First-principles data

Task: estimate the ωB97M-V//ωB97X-D3(BJ) result for the gas-phase dissociative ionization e⁻ + SiMe3(NHtBu) → SiMe2(NHtBu)⁺ + CH3 + 2 e⁻ (remark: not checked against measurements).
Answer: thermochemical reaction threshold ΔE(0 K) 9.25 eV

Task: estimate the ωB97M-V//ωB97X-D3(BJ) result for the gas-phase dissociative ionization e⁻ + Sn(OH)(dmamp) → Sn(OH)⁺ + dmamp + 2 e⁻ (dmamp: 1-dimethylamino-2-methyl-2-propoxo) (remark: not checked against measurements).
Answer: thermochemical reaction threshold ΔE(0 K) 10.89 eV